SrYMg4Pt2 (space group Amm2), +2% uniaxial strain along [100], other dimensions held by DFT (r2SCAN) → average nearest-neighbour interatomic distance 2.831 angstrom, smallest first-neighbour distance of yttrium 2.992 angstrom, longest center-to-vertex distance in the Y coordination polyhedron 3.510 angstrom
TiSn3S7Se (space group R3m), ε = +2% along [0001], all other strain components zero by hybrid DFT (HSE06) → average nearest-neighbour interatomic distance 2.517 angstrom, smallest first-neighbour distance of tin 2.562 angstrom, longest center-to-vertex distance in the Sn coordination polyhedron 2.669 angstrom
HfTi2PtSe8 (space group P2/m), +1.2% shear strain between [100] and [010] by r²SCAN+rVV10 → average nearest-neighbour interatomic distance 2.559 angstrom, smallest first-neighbour distance of hafnium 2.628 angstrom, longest center-to-vertex distance in the Hf coordination polyhedron 2.651 angstrom
In2BiSe (indium bismuth selenide) (space group R-3m), keeping the In2BiTe lattice by DFT (r2SCAN) → average nearest-neighbour interatomic distance 3.097 angstrom, average nearest-neighbor distance at the 6-coordinate Se site 3.072 angstrom
AgTeS2 (space group Pmn21), +2% biaxial strain in (010), no Poisson relaxation by DFT (r2SCAN) → average nearest-neighbour interatomic distance 2.375 angstrom, smallest first-neighbour distance of tellurium 2.316 angstrom, longest center-to-vertex distance in the Te coordination polyhedron 2.380 angstrom
intermetallic Rh5Pt (space group P-62m) by DFT (r2SCAN) → average nearest-neighbour interatomic distance 2.700 angstrom, lattice constant a 4.690 angstrom, lattice parameter c 4.421 angstrom, average nearest-neighbor distance at the 12-coordinate Rh site 2.707 angstrom
Lu3ScHfN4 (lutetium scandium hafnium nitride) (space group Cm), under +3% shear between [010] and [100] by DFT (r2SCAN) → average nearest-neighbour interatomic distance 2.228 angstrom, smallest first-neighbour distance of scandium 2.182 angstrom, longest center-to-vertex distance in the Sc coordination polyhedron 2.429 angstrom
intermetallic AgCu3Zn4 (space group P4/mmm), ε = +1.5% along [001], all other strain components zero by DFT (r2SCAN) → average nearest-neighbour interatomic distance 2.584 angstrom, smallest first-neighbour distance of silver 2.686 angstrom, longest center-to-vertex distance in the Ag coordination polyhedron 2.809 angstrom
RbYbSe2 (rubidium ytterbium selenide) (space group R-3m), +1% biaxial strain in (0001), no Poisson relaxation by hybrid DFT (HSE06) (remark: doubtful: two programs disagree under PBEsol) → average nearest-neighbour interatomic distance 3.003 angstrom, smallest first-neighbour distance of selenium 2.854 angstrom, longest center-to-vertex distance in the Se coordination polyhedron 2.854 angstrom
In4SbAs3Ge4S4 (space group R3m), keeping the In4SbAs3Sn4S4 lattice by DFT (r2SCAN) → average nearest-neighbour interatomic distance 2.565 angstrom, average nearest-neighbor distance at the 4-coordinate Ge site 2.680 angstrom
MgCdZn4Se6 (space group P3m1), -2.25% uniaxial strain along [1-100], other dimensions held by hybrid DFT (HSE06) → average nearest-neighbour interatomic distance 2.471 angstrom, smallest first-neighbour distance of magnesium 2.514 angstrom, longest center-to-vertex distance in the Mg coordination polyhedron 2.562 angstrom
CrRhAs (chromium rhodium arsenide) (space group P-62m), collinear up-up-down state by DFT (PBEsol) → average nearest-neighbour interatomic distance 2.488 angstrom
intermetallic TaCo3 (space group I4/mmm), keeping the TaIr3 lattice by DFT (PBEsol) → average nearest-neighbour interatomic distance 2.723 angstrom, average nearest-neighbor distance at the 12-coordinate Co site 2.749 angstrom
Ti2Ta3Si4 (titanium tantalum silicide) (space group P21/c), keeping the Hf2Ta3Si4 lattice by DFT (r2SCAN) → average nearest-neighbour interatomic distance 2.560 angstrom, average nearest-neighbor distance at the 7-coordinate Ti site 2.811 angstrom
CsK5P2 (space group P3m1), on the lattice of RbK5P2 by DFT (PBEsol) → average nearest-neighbour interatomic distance 3.279 angstrom, average nearest-neighbor distance at the 11-coordinate Cs site 3.642 angstrom
delafossite AgInO2 (space group R-3m), +2.4% shear strain between [11-20] and [0001] by DFT (r2SCAN) → average nearest-neighbour interatomic distance 2.108 angstrom, smallest first-neighbour distance of silver 2.083 angstrom, longest center-to-vertex distance in the Ag coordination polyhedron 2.083 angstrom
intermetallic VFe2Al (space group Fm-3m), +1% biaxial strain in (001), no Poisson relaxation by DFT (r2SCAN) → average nearest-neighbour interatomic distance 2.466 angstrom, smallest first-neighbour distance of iron 2.466 angstrom, longest center-to-vertex distance in the Fe coordination polyhedron 2.466 angstrom
Zr8SiC3 (space group R-3m), keeping the Ti8SiC3 lattice by DFT (r2SCAN) → average nearest-neighbour interatomic distance 2.224 angstrom, mean radius of the first coordination shell around the zirconium site 2.214 angstrom
intermetallic BaPb (space group P-1), keeping the BaGa lattice by DFT (r2SCAN) → average nearest-neighbour interatomic distance 3.208 angstrom, average nearest-neighbor distance at the 2-coordinate Pb site 3.104 angstrom
TiTe3Se (space group Ama2), keeping the HfTe3Se lattice by DFT (r2SCAN) → average nearest-neighbour interatomic distance 2.809 angstrom, average nearest-neighbor distance at the 8-coordinate Ti site 2.866 angstrom
W2Nb2C3 (tungsten niobium carbide) (space group C2/m), keeping the Ta2Nb2C3 lattice by DFT (r2SCAN) → average nearest-neighbour interatomic distance 2.153 angstrom, average nearest-neighbor distance at the 5-coordinate W site 2.200 angstrom
LiIn5S4Se4 (space group P-42m), ε = +2% along [110], all other strain components zero by DFT (r2SCAN) → average nearest-neighbour interatomic distance 2.508 angstrom, smallest first-neighbour distance of lithium 2.454 angstrom, longest center-to-vertex distance in the Li coordination polyhedron 2.461 angstrom
MgCu7S5Se3 (space group P3m1), +1.5% biaxial strain in (0001), no Poisson relaxation by DFT (r2SCAN) → average nearest-neighbour interatomic distance 2.293 angstrom, smallest first-neighbour distance of selenium 2.371 angstrom, longest center-to-vertex distance in the Se coordination polyhedron 2.497 angstrom
ZnIn2Te4 (zinc indium telluride), isolated sheet by DFT (PBEsol) → average nearest-neighbour interatomic distance 2.745 angstrom, z_max − z_min of the atomic positions 10.85 angstrom, lattice constant a 4.315 angstrom, mean radius of the first coordination shell around the tellurium site 2.777 angstrom
Ti3SbTe6 (space group R-3), keeping the Ti3VTe6 lattice by DFT (r2SCAN) → average nearest-neighbour interatomic distance 2.756 angstrom, average nearest-neighbor distance at the 6-coordinate Sb site 3.007 angstrom
Ge2N2O (space group Cmc21), +1.5% uniaxial strain along [100], other dimensions held by hybrid DFT (HSE06) → average nearest-neighbour interatomic distance 1.782 angstrom, smallest first-neighbour distance of oxygen 1.757 angstrom, longest center-to-vertex distance in the O coordination polyhedron 1.757 angstrom
CdZnSSe (space group P63mc), +2% biaxial strain in (10-10), no Poisson relaxation by hybrid DFT (HSE06) → average nearest-neighbour interatomic distance 2.455 angstrom, smallest first-neighbour distance of cadmium 2.559 angstrom, longest center-to-vertex distance in the Cd coordination polyhedron 2.699 angstrom
intermetallic NiCo2Cu2Al (space group Imm2), keeping the IrCo2Cu2Al lattice by DFT (r2SCAN) → average nearest-neighbour interatomic distance 2.415 angstrom, average nearest-neighbor distance at the 11-coordinate Ni site 2.575 angstrom
SnSi7C3Ge5 (space group R3m), under +0.75% shear between [1-100] and [11-20] by DFT (r2SCAN) → average nearest-neighbour interatomic distance 2.135 angstrom, smallest first-neighbour distance of silicon 1.889 angstrom, longest center-to-vertex distance in the Si coordination polyhedron 2.376 angstrom
BiSb3S3 (space group R-3m), +2% biaxial strain in the (0001) plane, other dimensions held by r²SCAN+D3(BJ) → average nearest-neighbour interatomic distance 2.803 angstrom, smallest first-neighbour distance of sulfur 2.734 angstrom, longest center-to-vertex distance in the S coordination polyhedron 3.015 angstrom
intermetallic NaBaHgBi (space group F-43m), +1.5% biaxial strain in (111), no Poisson relaxation by hybrid DFT (HSE06) → average nearest-neighbour interatomic distance 3.515 angstrom, smallest first-neighbour distance of barium 3.555 angstrom, longest center-to-vertex distance in the Ba coordination polyhedron 3.570 angstrom
4H-Ag (space group P63/mmc), ε = +2% along [11-20], all other strain components zero by DFT (r2SCAN) → average nearest-neighbour interatomic distance 2.905 angstrom, smallest first-neighbour distance of silver 2.905 angstrom, longest center-to-vertex distance in the Ag coordination polyhedron 2.949 angstrom